C16H13N3S (P-1, No. 2) | r²SCAN+rVV10 | pressure derivative of the band gap -70.6 meV/GPa | theoretical band-gap deformation potential dE_g/d ln V 0.82 eV | theoretical hydrostatic deformation potential of the lowest direct gap (dE/d ln V) 0.99 eV | K 11.6 GPa
BaFeF4 (Cmc21) | r²SCAN+U | pressure derivative of the band gap 35.0 meV/GPa | theoretical band-gap deformation potential dE_g/d ln V -1.94 eV | theoretical hydrostatic deformation potential of the lowest direct gap (dE/d ln V) -2.02 eV | logarithmic derivative of the magnetic moment with respect to volume 0.02 | K 55.4 GPa
SrPdP6 (C2/m, No. 12) | r2SCAN | pressure derivative of the band gap 103 meV/GPa | theoretical band-gap deformation potential dE_g/d ln V -3.57 eV | theoretical hydrostatic deformation potential of the lowest direct gap (dE/d ln V) -1.87 eV | K 34.6 GPa
Dy2O2Te (I4/mmm, No. 139) | r2SCAN (remark: 4f levels left out) | pressure derivative of the band gap 12.8 meV/GPa | theoretical band-gap deformation potential dE_g/d ln V -1.12 eV | theoretical hydrostatic deformation potential of the lowest direct gap (dE/d ln V) -1.81 eV | K 87.3 GPa
CrTi(PO4)2 (P1, No. 1) | r²SCAN+U | pressure derivative of the band gap -3.7 meV/GPa | theoretical band-gap deformation potential dE_g/d ln V 0.49 eV | logarithmic derivative of the magnetic moment with respect to volume 0.18 | K 133 GPa
BiGa2IrO8 (Cmmm, No. 65) | r2SCAN | pressure derivative of the band gap -1.9 meV/GPa | theoretical band-gap deformation potential dE_g/d ln V 0.38 eV | theoretical hydrostatic deformation potential of the lowest direct gap (dE/d ln V) 0.23 eV | logarithmic derivative of the magnetic moment with respect to volume 0.26 | K 196 GPa
W2MoTe2Se4 (P3m1, No. 156) | r²SCAN+rVV10 | pressure derivative of the band gap 15.4 meV/GPa | theoretical band-gap deformation potential dE_g/d ln V -0.52 eV | theoretical hydrostatic deformation potential of the lowest direct gap (dE/d ln V) -1.72 eV | K 33.7 GPa
Ba2Bi2O2S3 (C2/m) | r²SCAN+rVV10 | pressure derivative of the band gap -23.7 meV/GPa | theoretical band-gap deformation potential dE_g/d ln V 1.09 eV | theoretical hydrostatic deformation potential of the lowest direct gap (dE/d ln V) 0.10 eV | K 46.1 GPa
C3H11NO7P2Zn (P-1, No. 2) | r²SCAN+rVV10 | pressure derivative of the band gap 108 meV/GPa | theoretical band-gap deformation potential dE_g/d ln V -3.18 eV | theoretical hydrostatic deformation potential of the lowest direct gap (dE/d ln V) -3.18 eV | K 29.5 GPa
Li3SbS4 (I-42m) | r2SCAN | pressure derivative of the band gap -1.6 meV/GPa | theoretical band-gap deformation potential dE_g/d ln V 0.05 eV | theoretical hydrostatic deformation potential of the lowest direct gap (dE/d ln V) -0.83 eV | K 31.4 GPa
LiIn(CN2)2 (Pbcn, No. 60) | r2SCAN | pressure derivative of the band gap -5.2 meV/GPa | theoretical band-gap deformation potential dE_g/d ln V 0.32 eV | theoretical hydrostatic deformation potential of the lowest direct gap (dE/d ln V) 0.41 eV | K 61.8 GPa
NiMn2O6 (C2/m, No. 12) | r²SCAN+U+rVV10 | pressure derivative of the band gap -60.6 meV/GPa | theoretical band-gap deformation potential dE_g/d ln V 2.70 eV | theoretical hydrostatic deformation potential of the lowest direct gap (dE/d ln V) 1.43 eV | logarithmic derivative of the magnetic moment with respect to volume 0.11 | K 44.5 GPa
wurtz-kesterite Ag2CdSnS4 | r²SCAN+rVV10 | pressure derivative of the band gap 18.2 meV/GPa | theoretical band-gap deformation potential dE_g/d ln V -1.07 eV | theoretical hydrostatic deformation potential of the lowest direct gap (dE/d ln V) -1.07 eV | K 59.0 GPa
AuSiAs (C2, No. 5) | r2SCAN | pressure derivative of the band gap 25.3 meV/GPa | theoretical band-gap deformation potential dE_g/d ln V -1.84 eV | theoretical hydrostatic deformation potential of the lowest direct gap (dE/d ln V) 1.24 eV | K 72.5 GPa
FeGeSbO6 (P42nm, No. 102) | r²SCAN+U | pressure derivative of the band gap 11.5 meV/GPa | theoretical band-gap deformation potential dE_g/d ln V -2.53 eV | theoretical hydrostatic deformation potential of the lowest direct gap (dE/d ln V) -2.50 eV | logarithmic derivative of the magnetic moment with respect to volume 0.02 | K 219 GPa
Ba2HoTaO6 (I4/m, No. 87) | r2SCAN (remark: 4f levels left out) | pressure derivative of the band gap 22.2 meV/GPa | theoretical band-gap deformation potential dE_g/d ln V -3.33 eV | theoretical hydrostatic deformation potential of the lowest direct gap (dE/d ln V) -3.50 eV | K 150 GPa
CdZn4Se4S (Imm2, No. 44) | r2SCAN | pressure derivative of the band gap 58.3 meV/GPa | theoretical band-gap deformation potential dE_g/d ln V -3.75 eV | theoretical hydrostatic deformation potential of the lowest direct gap (dE/d ln V) -3.75 eV | K 64.3 GPa
Cu2ZrTeSeS (C2/m, No. 12) | r2SCAN | pressure derivative of the band gap -75.9 meV/GPa | theoretical band-gap deformation potential dE_g/d ln V 2.80 eV | theoretical hydrostatic deformation potential of the lowest direct gap (dE/d ln V) 1.53 eV | K 36.9 GPa
hydrodresserite (BaAl2(CO3)2(OH)4·3H2O) | r²SCAN+rVV10 | pressure derivative of the band gap 142 meV/GPa | theoretical band-gap deformation potential dE_g/d ln V -6.27 eV | theoretical hydrostatic deformation potential of the lowest direct gap (dE/d ln V) -6.27 eV | K 44.2 GPa
GeI2 (P63mc, No. 186) | r²SCAN+rVV10 | pressure derivative of the band gap -63.0 meV/GPa | theoretical band-gap deformation potential dE_g/d ln V 1.08 eV | theoretical hydrostatic deformation potential of the lowest direct gap (dE/d ln V) 2.40 eV | K 17.2 GPa
BaLa3Ni2O8 (Amm2, No. 38) | r²SCAN+U | pressure derivative of the band gap 2.0 meV/GPa | theoretical band-gap deformation potential dE_g/d ln V -0.30 eV | theoretical hydrostatic deformation potential of the lowest direct gap (dE/d ln V) -0.30 eV | logarithmic derivative of the magnetic moment with respect to volume 0.37 | K 150 GPa
Rb2CuFe(CN)6 (I4/mmm) | r2SCAN | pressure derivative of the band gap 105 meV/GPa | theoretical band-gap deformation potential dE_g/d ln V -4.69 eV | theoretical hydrostatic deformation potential of the lowest direct gap (dE/d ln V) -4.45 eV | logarithmic derivative of the magnetic moment with respect to volume 0.04 | K 44.7 GPa
Ag2ScAlTe4 (I-4, No. 82) | r²SCAN+rVV10 | pressure derivative of the band gap -1.2 meV/GPa | theoretical band-gap deformation potential dE_g/d ln V 0.06 eV | theoretical hydrostatic deformation potential of the lowest direct gap (dE/d ln V) -0.67 eV | K 46.9 GPa
Cd5(BO3)3Cl (Cm, No. 8) | r2SCAN | pressure derivative of the band gap 49.6 meV/GPa | theoretical band-gap deformation potential dE_g/d ln V -5.30 eV | theoretical hydrostatic deformation potential of the lowest direct gap (dE/d ln V) -4.03 eV | K 107 GPa
La2Al2GeS8 (Cmc21) | r2SCAN | pressure derivative of the band gap -2.1 meV/GPa | theoretical band-gap deformation potential dE_g/d ln V 0.11 eV | theoretical hydrostatic deformation potential of the lowest direct gap (dE/d ln V) -0.94 eV | K 50.5 GPa
TiVO4 (Pm, No. 6) | r²SCAN+U | pressure derivative of the band gap -26.1 meV/GPa | theoretical band-gap deformation potential dE_g/d ln V 4.37 eV | theoretical hydrostatic deformation potential of the lowest direct gap (dE/d ln V) 2.61 eV | logarithmic derivative of the magnetic moment with respect to volume 0.46 | K 167 GPa
EuSc3(BO3)4 (C2/c, No. 15) | r2SCAN | pressure derivative of the band gap 26.6 meV/GPa | theoretical band-gap deformation potential dE_g/d ln V -3.83 eV | theoretical hydrostatic deformation potential of the lowest direct gap (dE/d ln V) -4.10 eV | logarithmic derivative of the magnetic moment with respect to volume 0.26 | K 144 GPa
MoSeS (P-3m1, No. 164) | r²SCAN+rVV10 | pressure derivative of the band gap -94.7 meV/GPa | theoretical band-gap deformation potential dE_g/d ln V 3.78 eV | theoretical hydrostatic deformation potential of the lowest direct gap (dE/d ln V) -0.70 eV | K 39.9 GPa
LiPr2IrO6 (P21/c) | r2SCAN (remark: 4f levels left out; 4f moments left out) | pressure derivative of the band gap -3.7 meV/GPa | theoretical band-gap deformation potential dE_g/d ln V 0.41 eV | theoretical hydrostatic deformation potential of the lowest direct gap (dE/d ln V) 0.41 eV | logarithmic derivative of the magnetic moment with respect to volume 0.23 | K 113 GPa
C3H10Cl2N2O4 (P-1, No. 2) | r²SCAN+rVV10 | pressure derivative of the band gap 60.3 meV/GPa | theoretical band-gap deformation potential dE_g/d ln V -1.02 eV | theoretical hydrostatic deformation potential of the lowest direct gap (dE/d ln V) -1.08 eV | K 16.9 GPa
(VO)2P2O7 (Pbcn, No. 60) | r²SCAN+U | pressure derivative of the band gap -36.1 meV/GPa | theoretical band-gap deformation potential dE_g/d ln V 2.28 eV | theoretical hydrostatic deformation potential of the lowest direct gap (dE/d ln V) 2.24 eV | logarithmic derivative of the magnetic moment with respect to volume 0.26 | K 63.2 GPa
Bi2NiTiO6 (P21/c, No. 14) | r²SCAN+U | pressure derivative of the band gap -1.9 meV/GPa | theoretical band-gap deformation potential dE_g/d ln V 0.33 eV | theoretical hydrostatic deformation potential of the lowest direct gap (dE/d ln V) -0.03 eV | logarithmic derivative of the magnetic moment with respect to volume 0.02 | K 173 GPa